V2Pd3Au3 intermetallic (Fmmm, orthorhombic) was studied in OFR2 (remark: doubtful: it includes the strain energy of another functional's geometry), where its formation energy equals -0.11 eV per atom. Mo3Ru2Ni intermetallic (P-6m2, hexagonal) was studied in vdW-DF3-opt1, where its density of states within about 0.2 eV of the Fermi level equals 0.873 states/eV per atom. Ba3WO6 (barium tungsten oxide) (R-3, rhombohedral) was studied in r²SCAN+rVV10, where its theoretical band gap equals 3.29 eV. A neutral Pb vacancy in PbTe2 (Pa-3) (24-atom cell) was studied in r²SCAN, where its mean outward shift of the defect site's first shell of neighbours equals -0.043 Å and its largest shift of a host atom equals 0.048 Å. Within HSE06, Zn2Ge3O8(1 0 0) surface (C2/m, monoclinic) (film 9.6 angstroms in thickness) is found to have a theoretical smallest direct gap of 4.565 eV. Within r²SCAN, InTi4N2S (Amm2, orthorhombic) is found to have a theoretical band gap of 0.00 eV. Within TASK, the (1 0 0) facet of AuInTe2 (gold indium telluride) (P2_1, monoclinic) (film 20.5 angstroms in thickness) is found to have an electron affinity of 4.38 eV. Within BEEF-vdW, ZrBaSiO5 (C2/c, monoclinic) is found to have a theoretical widest gap near the Fermi level of 4.108 eV and a theoretical gap between filled and empty levels of 4.108 eV. CaRu2BSn2 (P4/mmm, tetragonal) was studied in BEEF-vdW, where its density of states within about 0.4 eV of the Fermi level equals 0.366 states/eV per atom. Within MACE-MPA-0 (machine-learned potential), Co2Pt intermetallic (Pnma, orthorhombic) is found to have a formation energy of -0.07 eV per atom. The (010) surface of TaNb2Mo3 (Cmm2) (11.4 Å film) was studied in r²SCAN+SOC, where its work function equals 4.58 eV. Within HSE06, V_B^× in Ir2Ba2BGe2 (C2/m, monoclinic) (28-atom simulation cell) is found to have a density of states within about 0.4 eV of the Fermi level of 0.257 states/eV per atom. Within r²SCAN+D3(BJ), Bi2Sc2Sb2Te9 (Cm, monoclinic) is found to have a mean spacing of the layers of 10.47 Å. V_W^× (next to 8 W) in W7Mo intermetallic (Im-3m, cubic) (supercell of 32 atoms, under tungsten-rich conditions) was studied in PBEsol (remark: doubtful), where its formation energy equals 3.55 eV. The (10-10) facet of ZrCoGa intermetallic (P-62m, hexagonal) (film 7.9 angstroms in thickness) was studied in PBEsol, where its work function equals 4.11 eV. VRb2Cl3F (Immm, orthorhombic) was studied in r²SCAN (remark: not the ground state), where its hole mass (harmonic mean over directions) equals 2.614 m_e and its largest spin moment on one atom equals 2.410 μB. Mg2SeTe (I-42d, tetragonal) was studied in PET-OMat-S (machine-learned potential), where its formation energy equals -1.06 eV per atom. Within MS2, the (1 0 0) facet of Cd4HgS5 (cadmium mercury sulfide) (Imm2, orthorhombic) (film 8.3 angstroms in thickness) (remark: doubtful: it includes the strain energy of another functional's geometry) is found to have a surface energy of 0.37 J/m². Bi_In in Ba4In2O (barium indium oxide) (I4_1/amd, tetragonal) (1/8 substitution) was studied in r²SCAN, where its density of states within about 0.4 eV of the Fermi level equals 0.371 states/eV per atom. Within r²SCAN, the (001) surface of BaSiTe3 (P-1) (7.9 Å film) is found to have an electron affinity of 3.78 eV. Within r²SCAN, a neutral Mg vacancy (next to 6 Ga, 2 In and 4 Mg) in Mg6InGa5 (C2/m) (24-atom cell, from the pure elements) is found to have a formation energy of 0.60 eV. Within BEEF-vdW, the (1 0 0) facet of LaSnSe (lanthanum tin selenide) (P4/nmm, tetragonal) (film 12.5 angstroms in thickness) (remark: doubtful: it includes the strain energy of another functional's geometry) is found to have a surface energy of 0.86 J/m². The (1 0 0) facet of Hf2AlSi2 (hafnium aluminum silicide) (Immm, orthorhombic) (film 7.7 angstroms in thickness) was studied in PBEsol, where its work function equals 4.35 eV. Pb substituting for In in InSn3 (I4/mmm) (1 in 8) was studied in PBEsol (remark: doubtful), where its density of states within about 0.4 eV of the Fermi level equals 0.472 states/eV per atom.